Sr3Si2As4 in #15
functional: HSE06
computed least direct gap: 1.56 eV
computed band gap with spin-orbit coupling: 1.54 eV
density: 4.21 g/cm³
energy above competing phases: -50 meV/atom

RbNa2P in #59
functional: r²SCAN+rVV10
shear modulus: 10 GPa
Young's modulus: 25 GPa

Cu2GaTe3 in #44
functional: r2SCAN
net magnetic moment: 0.00 μB per atom

Cu7Ge in #225
functional: r2SCAN
density: 9.05 g/cm³
energy above competing phases: 11 meV/atom
cohesive energy: 3.88 eV/atom
states at Fermi level: 0.23 per eV per atom

Cu2HgSiSe2S2 in #5
functional: r²SCAN+rVV10
flatness of the equilibrium shape: 1.22
share of the equilibrium shape on its main form of face: 29 %
mean surface energy of the equilibrium shape: 0.56 J/m²

CsTbZnSe3 in #63
functional: r²SCAN+rVV10
formation energy: -1.66 eV per atom

Ni7Pt5 in #3
functional: r2SCAN
largest atomic moment: 0.99 μB
magnetisation: 0.56 T
size of the spin polarisation at Fermi level: 63 %
lead of parallel spins over the best other order: 40 meV per magnetic atom

Mg2CdZnSe4 in #121
functional: r2SCAN
volume: 25.9 Å³ per atom

α-Ca, (110)-oriented surface
functional: r²SCAN+rVV10
work function: 2.91 eV
measured: Ca (Fm-3m): work function = 2.9 eV (approximate)

PrRh2Ge2 in #139
functional: r2SCAN
density: 8.94 g/cm³
energy above competing phases: -63 meV/atom
states at Fermi level: 0.54 per eV per atom

Pd9Si2 in #62
functional: r2SCAN
net magnetic moment: 0.00 μB per atom

K2Pb2O3 in #199
functional: r2SCAN
net magnetic moment: 0.00 μB per atom

In2SeS2 in I41md, (110) surface
functional: r²SCAN+rVV10
surface energy: 0.46 J/m²

HfMoTc in #74, (013)-oriented surface
functional: r2SCAN
surface energy: 2.81 J/m²

Ti2Ta3Mo4 in #139
functional: LDA
formation energy: -0.12 eV per atom

SbSiTe3 in #148, neutral Sb vacancy
functional: r²SCAN+rVV10 with the RPA's correction
energy of a vacancy of Sb with the RPA's correction: 1.08 eV